Computed values

ZrSi2 (space group Cmcm, No. 63), Ni substituting for Zr, chemical potentials bounded by the elemental phases or spontaneous vacancy formation, competing compounds not considered / r2SCAN (remark: not checked against measurements) / solution energy of Ni under Zr-rich conditions, relative to bulk Ni: 2.48 eV / solution energy of Ni under Si-rich conditions, relative to bulk Ni: 0.89 eV
splitting of surface-bound SiH2I2 into surface-bound SiH2I and I on the Co/Si-terminated (100) face of CoSi already carrying 20.5 adsorbed cobalt atoms per square nanometer, 1.17 nm² surface supercell / rev-vdW-DF2 (remark: this method missed its lab check on clean surfaces' barriers; an adsorbed state may be short-lived; further bonds break past the saddle) / transition-state energy relative to the separately adsorbed products: 2.64 eV
an extra Ir atom in hydrogenated amorphous silicon carbonitride (SiCN:H) with 39% H, charge +1, mean over cells / r²SCAN+rVV10 on r²SCAN geometries (remark: not checked against measurements; the glass is a bond-switching model; a lower path may be missing) / migration energy barrier to a distance of 10 Å, referenced to the lowest site: 3.61 eV
LaF3 surface with (0001) orientation, ligand transfer F* + SiBr(CH3)3 → Br* + SiF(CH3)3, which hands Br to a top La atom (originally bonded to 9 F), surface unit cell of 1.33 nm² / ωB97M-V//r²SCAN+rVV10 (remark: r2SCAN+rVV10 missed its lab check on barriers) / Ea from the adsorbed state: 0.70 eV / ΔETS (relative to the separated reactants): 0.03 eV / ETS − E_products(ads): 0.42 eV
a shorted capacitor of polar (Pca21) ZrO2 (001) between Hf(0001) electrodes, 8 cation planes thick, hcp Hf strained to fit the film, abrupt single-domain model, polarization counted from cubic fluorite / r²SCAN+rVV10 (remark: not checked against measurements) / minor principal strain imposed on the electrode to fit the film (positive in tension): -4.7 % / higher principal epitaxial strain of the electrode on the film (tensile positive): -4.4 %
wurtzite GaN (space group P63mc), Be on Ga's site next to P on N's site, in its lowest form at each charge / DD-r²SCAN (remark: not checked against measurements) / lowest principal value of the force dipole tensor at defect charge q = 0 (positive when it dilates the crystal): 6.4 eV / intermediate principal elastic dipole component, charge 0 (sign convention: positive = expansive): 8.3 eV / highest principal component of the elastic dipole tensor, P_max (charge state 0, positive for expansion of the host): 9.6 eV
surface reaction RuH2(PF3)4_ads → RuH(PF3)4_ads + H_ads on Ru(0001) with 7.5 × 10¹⁴ cm⁻² of preadsorbed O, 1.59 nm² surface supercell / rev-vdW-DF2 (remark: this method missed its lab check on clean surfaces' barriers) / transition-state energy relative to the gas-phase reactant: -0.53 eV
argutite (GeO2), Os substituting for Ge, spin state with total moment 0 μB for defect charge +2 and 1 μB for defect charge +1 / r2SCAN (remark: such energies were too low in their lab check) / vertical emission energy for radiative electron capture at charge state +2: 1.60 eV / vertical hole photoionization energy of the defect in charge state +2: 0.90 eV
monoclinic HfO2(001) after fluorination, with 7.6 bridging F per nm², recoil ejection of Hf from the surface, kick 50° from the outward normal at a random open azimuth to the Hf atom, which has 4 Hf-O and 2 Hf-F bonds to the surface and lies 1.13 Å below the highest atom, 1.06 nm² cell at 0 K / r2SCAN / average Hf-O bond length to the surface before the kick: 2.05 angstrom / average Hf-F bond length to the surface before the kick: 2.10 angstrom / q_Bader of the kicked Hf (before the kick): 2.63 e / mean Bader charge ⟨q_F⟩ of its bonding partners before the recoil: -0.74 e / mean Bader charge ⟨q_O⟩ of its bonding partners before the recoil: -1.28 e
Rh(Me-amd)(CO)2* → Rh(CH3NC(CH3)NCH2)(CO)2* + H* over Rh(111) at 6.4 preadsorbed CH3 per nm², 1.57 nm² cell, Me-amd: N,N'-dimethylacetamidinate / harmonic transition-state theory on RPBE//rev-vdW-DF2 (remark: any barrier to entering the layer is left out; may be too fast, as any rise to the separated fragments isn't counted) / log10(sr) at 300 °C, with sr the reactive sticking coefficient without blocking by the layer: -19.2
gas-phase ligand-exchange reaction InHCl2 + AlH3 → InH2Cl + AlH2Cl / PW6B95-D3(BJ)//ωB97X-D3(BJ) (remark: not checked against measurements) / enthalpy change of the reaction at 298 K: -55.0 kJ mol⁻¹
excess Rh atom in non-crystalline Zr2Al2O7, q = 0, average of the lowest-energy sites of the cells / HSE06 on r²SCAN geometries (remark: not checked against measurements; a learned potential made the glass) / solution energy relative to a free Rh atom: -1.67 eV
fluorinated rutile SnO2(110) slab with 9.3 surface F per nm², ligand transfer F* + Si(CH3)4 → CH3* + SiF(CH3)3, which hands CH3 to a top Sn atom (originally bonded to 5 O and 1 F), surface unit cell of 1.29 nm² / HSE06-D3(BJ)//r²SCAN+rVV10 (remark: r2SCAN+rVV10 missed its lab check on barriers; a higher saddle may lie on the way; a lower path may exist; sensitive to the slab's thickness) / Ea from the adsorbed state: 1.22 eV / ΔETS (relative to the separated reactants): 0.73 eV / ETS − E_products(ads): 1.55 eV
clean (110) InP, reaction H2S(g) → SH* + H* (dissociative adsorption; SH goes to the In atom and H to the P atom) at two top atoms that face each other across a trough (bare In and bare P), 1.47 nm² surface cell / r²SCAN+rVV10 (remark: charges from the smooth valence density) / Bader partial charge q of the In reaction center in the transition state: 0.96 e / Bader partial charge q of the P reaction center in the transition state: -0.75 e / Bader partial charge q of the S reaction center in the transition state: -0.34 e / Bader partial charge q of the H reaction center in the transition state: 0.14 e
low-cristobalite SiO2(101) carrying 4.9 single (Q³) SiOH groups per 100 Å², reaction O-Zr(C5H5)(NMe2)2* + NH3 → O-Zr(NH2)(NMe2)2* + CpH (co-reactant's ligand exchange; following O-H* + ZrCp(NMe2)3 → O-Zr(C5H5)(NMe2)2* + HNMe2; the grafted Zr is bonded to one O of the surface), 1.63 nm² surface cell / transition-state theory on rev-vdW-DF2//r²SCAN+rVV10 (remark: r2SCAN+rVV10 missed its lab check on barriers; a barrierless path may exist; a higher saddle may lie on the way; the products lie above the transition state) / log_10 r for barrier crossing from the gas phase (r in s⁻¹ per unoccupied site, p = 1 Torr, T = 100 °C): -7.8 / log_10 r for barrier crossing from the gas phase (r in s⁻¹ per unoccupied site, p = 1 Torr, T = 200 °C): -5.5 / log_10 r for barrier crossing from the gas phase (r in s⁻¹ per unoccupied site, p = 1 Torr, T = 300 °C): -4.0 / log_10 r for barrier crossing from the gas phase (r in s⁻¹ per unoccupied site, p = 1 Torr, T = 400 °C): -2.9 / log10(k/s⁻¹) from the adsorbed state at 100 °C: -5.2 / log10(k/s⁻¹) from the adsorbed state at 200 °C: -1.3
Si, As–Si defect pair (As_Si–Si_i), spin state with total moment 0 μB for defect charge +3 and 1 μB for defect charge +2 / HSE06 (remark: one charge is never the lowest (negative U); the pair isn't bound at some charges; such energies were too low in their lab check) / vertical emission energy for radiative electron capture at charge state +3: 0.65 eV / vertical hole photoionization energy of the defect in charge state +3: 0.49 eV
BN (space group F-43m, No. 216), O–vacancy defect pair (O_N–V_B), charge 0, spin 1, about C3v symmetry, nucleus: N with 3 B at 1.51 to 1.52 Å, with the most spin, mean of 3 alike / DD-PBE0 on HSE06 geometries / isotropic hyperfine parameter A_iso of ¹⁴N: 25.1 MHz / ¹⁴N anisotropic hyperfine constant b (A∥ = a + 2b): 14.3 MHz / ¹⁴N quadrupole coupling constant e²qQ/h: 1.63 MHz / integrated spin magnetization in the atom's Voronoi volume: 0.537 electrons
amorphous form of InGaZnO4, Ga atom (bonded to 4 O; 3.99 Å from the defect) at an O vacancy with one H 2.3 Å away (charge +1; as H on metal; the missing O was bonded to 1 In, 1 Ga and 2 Zn; the metals nearest to the vacant site are Ga at 2.0 Å, Zn at 2.2 Å, Zn at 2.4 Å, In at 3.0 Å and Ga at 3.1 Å) / r2SCAN (remark: not checked against measurements; a learned potential made the glass; without the cell's charged background, about 0.2 eV higher per unit of positive charge; with the core hole its sign may differ) / Ga 1s binding energy shift in the initial-state approximation, relative to the Ga mean in the pristine film: 0.15 eV / Ga 1s binding energy shift in the initial-state approximation, relative to the same atom without the defect: -0.01 eV
aqueous half-reaction [Cu(C7H6N2)(H2O)5]²⁺ + e⁻ ⇌ [Cu(C7H6N2)(H2O)2]⁺ + 3 H2O, ligand, in any protonation state: benzimidazole / PBE0-D3(BJ)/SMD//B3LYP-D4 with no outer waters and a literature proton hydration energy (remark: the same calculation in ωB97M-V/SMD missed its lab check; the method's mean absolute error on like measurements is 0.38 V) / standard reduction potential vs. SHE: 0.71 V
the sublimation Cu3(C9H15N2)3(s) → Cu3(C9H15N2)3(g) (C9H15N2 has SMILES CC(C)c1cc(C(C)C)[n-]n1), molecular crystal, space group P21/c, 4 formula units per primitive cell / PBE0-D4//rev-vdW-DF2 (remark: the same calculation in rev-vdW-DF2 missed its lab check on differences between like compounds) / E_sub (no ZPE or thermal corrections): 188.2 kJ mol⁻¹ / ΔH_sub(298 K) estimated as ΔE_static − 2RT: 183.3 kJ mol⁻¹ / D4 London dispersion contribution to the sublimation energy (no vibrations): 224.5 kJ mol⁻¹
zinc-blende GaAs (space group F-43m), N on As's site next to S on As's site, charge 0, spin 1/2, about Cs symmetry, nucleus: As with 4 Ga at 2.44 to 2.55 Å, 2.55 Å from the atom with the most spin, mean of 2 alike / HSE06 (remark: this charge is never the stable one; probably depends on the cell's size) / quadrupole coupling constant e²qQ/h of ⁷⁵As: 26.4 MHz / EFG asymmetry (Vxx − Vyy)/Vzz: 0.22 / integrated spin magnetization in the atom's Voronoi volume: 0.052 electrons / s-projected spin magnetization within the atom's PAW sphere: 0.007 electrons / Np↑ − Np↓ in the atom's PAW sphere: 0.019 electrons / d-orbital spin population in the atom's PAW sphere: 0.001 electrons
magnesium- and tungsten-codoped wurtzite GaN, with 25% and 8.33% of cation sites occupied, respectively, zero stress, single Ga32Mg12W4N48 SQS, homogeneous polarization switching via the nonpolar h-BN-like phase / r²SCAN+rVV10 (remark: this method missed its lab check; real films switch at far lower fields) / forward intrinsic coercive field (maximum-slope estimate from the switching path): 27.8 MV/cm / intrinsic coercive field from the maximum slope of the switching path, backward: 25.0 MV/cm
clean Cu2O(111), Zn atom (in C2H5Zn; bonded to C, and to 2 O and Cu of the surface) of reacted ZnEt2 (split into C2H5Zn (on Cu and O) and C2H5O (with O from the slab, with no bond to the surface)), surface coverage 0.81 nm⁻² / PBEsol ΔSCF on r²SCAN+rVV10 geometries (remark: not checked against measurements; another termination may be more stable; the surface is metastable, as it has a lower form; includes a rearrangement of the slab; other products may be lower) / ΔBE of Zn 2p3/2 vs. 2-fold C-coordinated Zn in gas-phase Zn(C2H5)2: -1.46 eV
AuAl2 (space group Fm-3m), Ca on Au's site / r2SCAN / Ca Bader charge: 1.32 e / Ca magnetic moment: 0 Bohr magnetons / Ω_rel: 8.9 Å3 / nearest Ca–Al separation: 2.91 angstrom / nearest Ca–Au separation: 3.01 angstrom
amorphous InGaZnO_x (In/Ga/Zn molar ratio 5/1/6), Zn atom (bonded to 4 O; 2.63 Å from the defect) at interstitial H (charge -1; as H on metal; nearest metals In at 1.8 Å, Ga at 2.2 Å, Zn at 2.6 Å, Zn at 2.7 Å and Ga at 2.9 Å) / r2SCAN (remark: such values missed their lab check; a learned potential made the glass; usually not the lowest form at this charge; the sign means little, as η is near 1) / QCC C_Q for Zn-67: -19.8 MHz / electric-field-gradient (EFG) asymmetry η: 0.99
protolytic ligand substitution of TaI5(g) with CH3CH(CH3)OH(g) that produces Ta(CH3CH(CH3)O)I4(g) and releases HI(g) / ωB97X-D3(BJ) / Ta–I bond distance (reacting bond, first reactant): 2.61 angstrom / MBO of the reacting Ta–I bond in reactant 1: 1.26 / q_Hirshfeld(Ta) in the first reactant: 0.34 e / R_H–O (reacting bond in reactant 2): 0.96 angstrom / Mayer's bond order for the reacting hydrogen-oxygen bond in the second-listed reactant: 0.98
Sc-N bond cleavage of ScF2(H2O)-NHSc(OH)2(H2O) by aqueous H2O2 on a path conserving the O-O bond of H2O2, with ScF2(H2O)-NHSc(OH)2(H2O) a cluster model of ScN, 1 M etchant, 3 more waters treated explicitly, bond from the metal to the incoming group forms first / r²SCAN-D4/SMD//B3LYP-D4 (remark: this method missed its lab check; the metal has fewer neighbors than in many solids, so may react far more easily than its film; the metal may hold too few waters; ωB97M-V's barriers on metals are below measured ones; forms with a further bridge, which can be much lower, were left out) / largest free energy barrier at 25 °C measured from the reactants or any preceding minimum: 33.7 kJ mol⁻¹ / log10 of the Eyring rate constant per bond (s⁻¹) at 25 °C and 1 M etchant: 6.9
amorphous In_3Mg_1Zn_2O_x / r2SCAN (remark: a learned potential made the glass; not checked against measurements) / P(CN = 3) for Zn: 3 % / P(CN = 4) for Zn: 71 % / P(CN = 5) for Zn: 25 % / P(CN = 6) for Zn: 1 %
monoclinic ZrO2, Mn substituting for Zr, charge -2, spin 5/2, about C1 symmetry, nucleus: O with 2 Zr at 1.97 to 2.08 Å and 1 Mn at 2.09 Å, 2.09 Å from the atom with the most spin / PBEsol on HSE06 geometries / a_iso(¹⁷O): -7.96 MHz / ¹⁷O anisotropic hfi parameter (A∥ − a)/2: -1.25 MHz / eQV_zz/h at the ¹⁷O nucleus: 0.07 MHz / integrated spin magnetization in the atom's Voronoi volume: 0.064 electrons
the reactant complex of the gas-phase protolysis Ga(CH3)3 + HN(CH3)2 → Ga(N(CH3)2)(CH3)2 + CH4, singlet / r²SCAN-D4//ωB97X-D3(BJ) (remark: not checked against measurements) / enthalpy relative to the separated reactants at 298 K: -90.8 kJ mol⁻¹
reaction Cu(hfac)(vtms)* → Cu(CF3C(O)CC(CF3)O)(vtms)* + H* on Al/Cu-terminated θ-CuAl2(101), hfac: hexafluoroacetylacetonate, vtms: vinyltrimethylsilane, SiC5H12 / harmonic transition-state theory on optB88-vdW//rev-vdW-DF2 (remark: the same calculation in rev-vdW-DF2 missed its lab check on barriers; a bond is so stretched that an adsorbate may be little more than its pieces; a much lower path may exist) / log10 of the site-normalized backward rate constant in s⁻¹ at unit coverages, 300 °C: -0.5
gas-phase dissociative electron capture by BCl2(CF3COCHCOCF3) yielding CF3COCHCOCF3⁻ and neutral BCl2, hfac: hexafluoroacetylacetonato / B2GP-PLYP-D3(BJ)//ωB97X-D3(BJ) (remark: not checked against measurements) / minimum energy thermochemically required for the reaction at 0 K: 1.41 eV